We ran r2SCAN on Hf4Zn2Cd5 (space group P2/m) (on the lattice of Hf4Zn2In5) and found that its average nearest-neighbor distance is 2.797 Å and its average distance from the Cd site to the atoms in its nearest-neighbour shell is 3.067 Å. When Ba2Sc2Sn2O (space group I4/mmm) is calculated with MACE-MPA-0 (machine-learned potential), the Hill shear modulus is 24.59 GPa, the E<sub>VRH</sub> is 61.40 GPa, the elastic modulus C<sub>11</sub> is 69.32 GPa, the elastic modulus C<sub>12</sub> is 42.72 GPa, the elastic modulus C<sub>13</sub> is 22.50 GPa and the elastic modulus C<sub>33</sub> is 58.66 GPa. We ran r2SCAN on Pb<sub>2</sub>PdO<sub>3</sub> (space group Immm, #71) and found that its mass density is 10.06 g/cm³, its average nearest-neighbor distance is 2.193 Å, its unit-cell parameter a is 3.582 Å, its lattice parameter b is 4.044 Å, its cell length c is 12.96 Å and its ⟨d<sub>NN</sub>⟩ (Pb site, 7-fold coordination) is 2.654 Å. When CoCu8 (space group I4/mmm) is calculated with OFR2 (remark: doubtful: it includes the strain energy of another functional's geometry), the E<sub>f</sub> is 0.07 eV per atom. We ran rSCAN on ordered InAs<sub>0.2</sub>Sb<sub>0.8</sub> (space group R-3m, #166) and found that its electronic density of states near the Fermi level (within about 0.2 eV) is 0.609 states/eV per atom. We ran PBEsol on Mg3Hg2S3Te2 (space group I-4m2) and found that its volume per atom is 27.3 Å³/atom. We ran r2SCAN on Nb<sub>3</sub>Ru (space group Cmcm, #63) ((001) in-plane biaxial strain of +3%, no out-of-plane cell relaxation) and found that its electronic density of states near the Fermi level (within about 0.2 eV) is 0.587 states/eV per atom, its E(ε) − E(0) is 39.74 meV atom⁻¹ and its avg. in-plane stress (+ = tension) is 12.34 GPa. We ran MACE-MPA-0 (machine-learned potential) on Cd<sub>4</sub>SnSe<sub>5</sub> (space group I-4, #82) and found that its volume per atom is 32.0 Å³/atom.